DFT results

Ni5AgCu4Sn2 (Cm) was studied in DFT (r2SCAN), where its formation energy equals 0.03 eV/atom.
Within TM, NbSn2 (I4/mmm) (remark: doubtful: it includes the strain energy of another functional's geometry) is found to have a formation energy of -0.32 eV/atom.
In4Bi3PS4 (Cm) was studied in DFT (r2SCAN) (remark: doubtful: it includes the strain energy of another functional's geometry), where its formation energy equals -0.41 eV/atom.
Li2WS4 (I-42m) was studied in r²SCAN+rVV10, where its formation energy equals -1.01 eV/atom.
Within DFT (r2SCAN), Ti2MnAu9 (P4/mmm) is found to have a formation energy of -0.17 eV/atom.
TaFeN4 (P2_12_12) was studied in DFT (r2SCAN) (remark: doubtful), where its formation energy equals -0.06 eV/atom.
Au2Al2SeTe3 (C2) was studied in PBEsol+D3 (remark: doubtful: it includes the strain energy of another functional's geometry), where its formation energy equals -0.24 eV/atom.
Within DFT (PBEsol), Cu2ZnSnS2Se2 (C2) is found to have a formation energy of -0.42 eV/atom.
Within BLYP, Mg4Au3Pb (R-3m) is found to have a formation energy of -0.50 eV/atom.
Within MACE-MPA-0 (machine-learned potential), Ca2CdPt4Ge3 (P-4m2) is found to have a formation energy of -0.73 eV/atom.
PbSnTe2 (P-1) (P-1 site ordering) was studied in DFT (r2SCAN), where its formation energy equals -0.39 eV/atom.
Within r²SCAN+SOC, In4BiTe3 (I4/mmm) (remark: doubtful: it includes the strain energy of another functional's geometry) is found to have a formation energy of -0.30 eV/atom.
Within PBEsol+D3(BJ), CuSi (P6_3/mmc) is found to have a formation energy of 0.45 eV/atom.
Within BEEF-vdW, TaMoN2 (Pmm2) (Pmm2-ordered, unlike-pair fraction 17%) (remark: doubtful: it includes the strain energy of another functional's geometry) is found to have a formation energy of -0.65 eV/atom.
Au4Hg3 (Immm) was studied in DFT (r2SCAN), where its formation energy equals 0.08 eV/atom.
Within DFT (PBEsol), SrNi3O4 (Cmmm) is found to have a formation energy of -1.24 eV/atom.
TiPtNi2Al4 (R3m) was studied in DFT-LDA (remark: doubtful: it includes the strain energy of another functional's geometry), where its formation energy equals -0.64 eV/atom.
Within vdW-DF-cx, TiRh4Zn2Ge (I4mm) (remark: doubtful: it includes the strain energy of another functional's geometry) is found to have a formation energy of -0.67 eV/atom.
PtPdIn4 (P4/mmm) was studied in TM (remark: doubtful: it includes the strain energy of another functional's geometry), where its formation energy equals -0.41 eV/atom.
Cs2RbTaS2Se2 (Ccc2) was studied in DFT (PBEsol), where its formation energy equals -1.19 eV/atom.
Within WC, In6GaSb7 (R3) (remark: doubtful: it includes the strain energy of another functional's geometry) is found to have a formation energy of -0.07 eV/atom.
Pb3MgSe4 (I4/mmm) was studied in vdW-DF-cx (remark: doubtful: it includes the strain energy of another functional's geometry), where its formation energy equals -0.76 eV/atom.
Within HSE06+D3(BJ), C4H4BI3N2 (P-1) (remark: doubtful: it includes the strain energy of another functional's geometry) is found to have a formation energy of -0.16 eV/atom.
Fe3NiN4 (P-43m) was studied in DFT (PBEsol) (remark: doubtful: two programs disagree under PBEsol), where its formation energy equals -0.13 eV/atom.